- C6ON2S4F (Cmc2_1): r²SCAN+rVV10 (remark: the magnetic order is undecided) magnetic moment per atom 0.04 μB/atom
- wolframite-type VInO4: DFT (r2SCAN) magnetic moment per atom 0.00 μB/atom
- Cs2Al2O9P2 (P-1): hybrid DFT (HSE06) magnetic moment per atom 0.00 μB/atom
- V2NiS4 (C2/m): DFT (r2SCAN) magnetic moment per atom 0.29 μB/atom
- GaRhY (Pnma): DFT (r2SCAN) magnetic moment per atom 0.00 μB/atom
- AgAsO2 (P2_1): DFT (r2SCAN) magnetic moment per atom 0.00 μB/atom
- Cu6CdO8 (Fm-3m): DFT (r2SCAN) (remark: the magnetic order is undecided) magnetic moment per atom 0.12 μB/atom
- CrNb3O6 (P1): r²SCAN+U (remark: the magnetic order is undecided) magnetic moment per atom 0.00 μB/atom
- ordered NdMg0.5Zn0.5AsO (P-4m2): r²SCAN+rVV10 (remark: 4f moments left out) magnetic moment per atom 0.00 μB/atom
- H5IO6 (P21/c): r²SCAN+rVV10 magnetic moment per atom 0.00 μB/atom
- HgMg2Te3 (Cc): hybrid DFT (HSE06) magnetic moment per atom 0.00 μB/atom
- C15 Ir2Sc (Fd-3m): DFT (r2SCAN) magnetic moment per atom 0.00 μB/atom